Relaxed structures from a DFT study of Hf on Al's site next to S on N's site in AlN (P63mc)

They can include metastable forms, forms that only their symmetry keeps from distorting, and reference structures, such as a clean host or a free molecule. Many lattices were held, and may come from another functional. Learned potentials proposed many of the starting structures, and made any amorphous part.

A supercell with the defect (79 Al, 1 Hf, 79 N and 1 S atoms, net moment 2 μB), relaxed in HSE06:
160
Lattice="-12.4285 0 0 6.2142 -5.3817 9.9579 -1.5536 13.4542 0" pbc="T T T"
Al -12.438 1.845 0.006
Al -9.312 1.843 0.004
Al -7.747 4.5 0
Al -4.664 4.475 -0.001
Al -9.308 7.15 0.001
Al -9.287 12.54 0.003
Al -3.141 12.544 0.003
Al -6.214 12.563 -0.001
S -10.875 -0.894 1.834
N -7.714 -0.904 1.909
N -4.66 -0.885 1.897
N -1.607 -0.901 1.91
N -6.217 1.785 1.894
N -3.104 1.793 1.897
N -9.295 1.854 1.91
N -0.027 1.857 1.914
N -10.879 4.492 1.897
N -7.745 4.5 1.903
N -4.662 4.475 1.901
N -1.57 4.505 1.894
N -9.307 7.146 1.903
N -6.207 7.175 1.903
N -3.126 7.15 1.901
N -0.002 7.181 1.895
N -10.84 9.812 1.903
N -1.588 9.813 1.904
N -7.759 9.862 1.904
N -4.668 9.867 1.905
Al -7.769 0.897 2.495
Al -4.66 0.903 2.487
Al -1.552 0.899 2.496
Al -9.302 3.638 2.486
Al -6.211 3.575 2.477
Al -3.104 3.585 2.481
Al -0.025 3.641 2.495
Al -10.88 6.282 2.48
Al -7.748 6.278 2.497
Al -4.67 6.262 2.495
Al -1.558 6.286 2.48
Al -9.294 8.926 2.479
Al -3.136 8.927 2.479
Al -6.212 8.961 2.492
Al 0 8.969 2.494
Al -7.728 11.66 2.49
Al -4.7 11.663 2.491
Al -10.876 1.162 2.59
Al -10.654 11.526 2.588
Al -1.775 11.527 2.588
N -9.291 -1.814 4.441
N -6.209 -1.785 4.384
N -3.112 -1.784 4.384
N -0.033 -1.815 4.441
N -7.772 0.898 4.396
N -4.659 0.897 4.389
N -1.549 0.897 4.397
N 1.551 0.935 4.442
N -9.328 3.594 4.38
N -6.214 3.572 4.367
N -3.097 3.581 4.375
N -0.004 3.6 4.396
N -7.76 6.279 4.403
N -4.666 6.273 4.402
N -1.549 6.278 4.374
N 1.546 6.277 4.374
N -9.324 8.967 4.37
N -6.214 8.966 4.402
N -3.106 8.967 4.37
N 0 8.972 4.395
Al -4.66 4.459 4.948
Al -7.75 -0.887 5.009
Al -4.66 -0.894 4.987
Al -1.572 -0.887 5.01
Al 1.552 -0.897 4.965
Al -9.307 1.811 5.008
Al -6.212 1.79 4.98
Al -3.107 1.793 4.979
Al -0.018 1.814 5.011
Al -7.763 4.468 4.952
Al -1.559 4.491 4.981
Al 1.553 4.492 4.982
Al -9.334 7.178 4.951
Al -6.212 7.175 5.009
Al -3.096 7.177 4.951
Al -0.001 7.172 4.975
Al -1.558 9.842 5.01
Al 1.557 9.842 5.01
Al -7.781 9.875 4.953
Al -4.647 9.876 4.954
N -6.249 -3.558 6.83
N -3.07 -3.558 6.832
N -7.774 4.438 6.83
N -4.653 4.435 6.826
N -9.358 7.191 6.828
N -3.07 7.189 6.827
N 0.002 -3.597 6.896
N 3.106 -3.594 6.896
N -7.77 -0.885 6.893
N -4.66 -0.899 6.885
N -1.55 -0.887 6.894
N 1.552 -0.9 6.868
N -6.213 1.787 6.879
N -3.102 1.782 6.876
N -0.004 1.802 6.896
N 3.106 1.79 6.892
N -1.557 4.486 6.881
N 1.555 4.487 6.881
N -6.212 7.176 6.943
N 0 7.176 6.87
Al -7.862 6.221 7.378
Al -4.565 6.218 7.377
Al -6.214 9.085 7.381
Al -6.222 -1.783 7.478
Al -3.099 -1.783 7.481
Al 0.001 -1.797 7.467
Al 3.105 -1.794 7.466
Al -7.767 0.904 7.479
Al -4.659 0.897 7.471
Al -1.551 0.901 7.481
Al 1.55 0.892 7.467
Al -6.213 3.587 7.457
Al -3.102 3.571 7.472
Al 0 3.596 7.478
Al 3.101 3.579 7.479
Al -1.545 6.281 7.471
Al 1.545 6.283 7.471
Al -3.114 8.963 7.466
Al 0.001 8.962 7.478
Al 3.115 8.965 7.467
N -4.661 -4.176 9.234
N -4.408 6.125 9.23
N 4.408 6.128 9.231
N -1.565 -4.49 9.369
N 1.555 -4.482 9.373
N 4.671 -4.487 9.37
N 0.003 -1.801 9.369
N 3.104 -1.793 9.368
N -6.243 -1.746 9.37
N -3.079 -1.745 9.374
N -4.661 0.902 9.37
N -1.536 0.898 9.373
N 1.544 0.879 9.366
N 4.654 0.911 9.374
N -3.08 3.538 9.369
N 3.077 3.544 9.373
N -6.214 3.594 9.361
N 0.003 3.587 9.373
N -1.517 6.279 9.367
N 1.518 6.282 9.366
Hf -6.213 7.181 9.396
Al -0.004 -3.594 9.952
Al 3.111 -3.588 9.953
Al -4.663 -0.894 9.95
Al 4.645 -0.876 9.954
Al -6.215 1.799 9.952
Al 0.007 1.797 9.956
Al 3.088 1.774 9.956
Al -4.627 4.449 9.954
Al -1.552 4.484 9.95
Al 1.552 4.49 9.952
Al 4.627 4.452 9.956

A supercell with the defect (79 Al, 1 Hf, 79 N and 1 S atoms), relaxed in HSE06:
160
Lattice="-12.4285 0 0 6.2142 -5.3817 9.9579 -1.5536 13.4542 0" pbc="T T T"
Al -9.326 1.797 0.022
Al -7.753 4.486 0.001
Al -9.303 7.139 0.001
Al -3.132 12.539 0.003
Al -9.334 12.551 0.018
S -10.865 -0.888 1.824
N -7.704 -0.907 1.92
N -4.657 -0.884 1.894
N -1.603 -0.893 1.908
N -6.222 1.784 1.892
N -3.108 1.794 1.897
N -9.294 1.866 1.924
N -0.026 1.857 1.909
N -10.879 4.493 1.901
N -7.745 4.501 1.902
N -4.664 4.474 1.901
N -1.57 4.504 1.892
N -9.305 7.144 1.903
N -6.206 7.176 1.903
N -3.124 7.151 1.899
N 0.002 7.177 1.895
N -10.838 9.814 1.899
N -1.579 9.812 1.905
N -7.759 9.86 1.906
N -4.665 9.869 1.906
Al -7.774 0.895 2.498
Al -4.664 0.903 2.485
Al -1.556 0.904 2.496
Al -9.299 3.646 2.494
Al -6.215 3.573 2.477
Al -3.105 3.586 2.478
Al -0.024 3.643 2.497
Al -10.876 6.282 2.486
Al -7.746 6.278 2.497
Al -4.669 6.262 2.492
Al -1.555 6.286 2.478
Al -9.292 8.923 2.482
Al -3.131 8.93 2.475
Al -6.209 8.962 2.491
Al 0.003 8.964 2.494
Al -7.721 11.66 2.489
Al -4.695 11.668 2.485
Al -10.867 1.168 2.59
Al -10.644 11.532 2.587
Al -1.773 11.53 2.583
N -9.295 -1.817 4.437
N -6.208 -1.782 4.383
N -3.11 -1.78 4.378
N -0.031 -1.813 4.44
N -7.774 0.898 4.398
N -4.66 0.899 4.388
N -1.548 0.899 4.396
N 1.547 0.935 4.439
N -9.323 3.602 4.392
N -6.218 3.573 4.368
N -3.092 3.58 4.372
N -0.001 3.602 4.397
N -7.755 6.282 4.401
N -4.663 6.27 4.401
N -1.543 6.277 4.37
N 1.554 6.281 4.382
N -9.325 8.964 4.372
N -6.214 8.968 4.402
N -3.103 8.968 4.365
N 0.001 8.97 4.395
Al -4.657 4.452 4.939
Al -3.09 7.177 4.942
Al -7.784 9.879 4.945
Al -4.644 9.88 4.944
Al -7.751 -0.887 5.006
Al -4.658 -0.893 4.986
Al -1.572 -0.886 5.009
Al 1.551 -0.897 4.966
Al -9.307 1.814 5.007
Al -6.213 1.79 4.98
Al -3.106 1.793 4.977
Al -0.019 1.816 5.012
Al -7.759 4.477 4.968
Al -1.557 4.493 4.982
Al 1.556 4.494 4.988
Al -9.323 7.175 4.967
Al -6.209 7.175 5.004
Al 0.002 7.171 4.979
Al -1.556 9.842 5.007
Al 1.556 9.84 5.011
N -6.254 -3.549 6.819
N -3.069 -3.548 6.819
N -4.646 4.426 6.813
N -9.339 7.191 6.849
N -3.059 7.186 6.816
N 0 -3.598 6.89
N 3.104 -3.594 6.897
N -7.774 -0.883 6.89
N -4.658 -0.899 6.884
N -1.551 -0.888 6.894
N 1.55 -0.898 6.867
N -6.212 1.786 6.879
N -3.1 1.779 6.874
N -0.003 1.803 6.898
N 3.106 1.796 6.892
N -7.762 4.456 6.852
N -1.553 4.487 6.882
N 1.558 4.49 6.885
N -6.205 7.179 6.94
N 0.005 7.175 6.874
Al -4.551 6.216 7.342
Al -6.209 9.096 7.344
Al -7.831 6.24 7.435
Al -6.223 -1.777 7.472
Al -3.098 -1.784 7.487
Al 0 -1.801 7.465
Al 3.103 -1.792 7.466
Al -7.769 0.907 7.477
Al -4.657 0.896 7.471
Al -1.549 0.898 7.482
Al 1.551 0.894 7.467
Al -6.207 3.585 7.459
Al -3.096 3.567 7.467
Al 0.003 3.597 7.48
Al 3.107 3.587 7.48
Al -1.542 6.283 7.478
Al 1.553 6.286 7.474
Al -3.122 8.958 7.459
Al -0.003 8.962 7.477
Al 3.115 8.971 7.469
N -4.713 -4.164 9.205
N -4.421 6.073 9.2
N -1.569 -4.492 9.35
N 4.476 6.168 9.29
N 1.548 -4.483 9.372
N 4.659 -4.484 9.375
N -3.087 -1.77 9.382
N 0.001 -1.805 9.368
N 3.1 -1.792 9.368
N -6.25 -1.732 9.366
N -4.658 0.897 9.37
N -1.535 0.888 9.373
N 1.545 0.882 9.367
N 4.65 0.915 9.372
N -3.07 3.525 9.367
N -6.215 3.584 9.366
N 0.004 3.588 9.375
N 3.082 3.556 9.374
N -1.539 6.284 9.376
N 1.521 6.283 9.367
Hf -6.067 7.267 9.391
Al -0.013 -3.599 9.947
Al -4.619 4.408 9.945
Al 3.099 -3.589 9.953
Al -6.258 -3.511 9.955
Al -4.661 -0.898 9.952
Al 1.546 -0.906 9.957
Al 4.637 -0.87 9.953
Al -6.216 1.791 9.953
Al 0.005 1.795 9.956
Al 3.088 1.781 9.955
Al -1.551 4.486 9.951
Al 1.553 4.492 9.953
Al 4.631 4.464 9.956
Al -0.008 7.18 9.955
